| Formula | Space group | Case | Theory | Remark | Result |
|---|---|---|---|---|---|
| 4H-carborundum | P63mc, No. 186 | Mo(i), 4H polytype, charge state +2, S = 1, approximately Cs symmetry | hybrid DFT (HSE06) | the ground state is unsure | integrated spin density summed over all C sites 0.67 electrons; integrated spin density summed over all Mo sites 1.09 electrons; integrated spin density summed over all Si sites 0.24 electrons |
| monoclinic zirconium(IV) oxide | - | (Sc(Zr)–C(O)) defect complex, Q = +1, S = 1, O site, CN 3, avg. d(O–Zr) = 2.09 Å, ~C1 | hybrid DFT (HSE06) | - | integrated spin density summed over all C sites 1.20 electrons; integrated spin density summed over all O sites 0.51 electrons; integrated spin density summed over all Sc sites 0.08 electrons; integrated spin density summed over all Zr sites 0.22 electrons |
| diamond (carbon) | - | (Sn(C)–Mg(C)) defect complex, charge state +1, total spin 1/2, point group approx. Cs | r2SCAN on HSE06 geometries | - | integrated spin density summed over all C sites 0.98 electrons; integrated spin density summed over all Mg sites 0.01 electrons; integrated spin density summed over all Sn sites 0.01 electrons |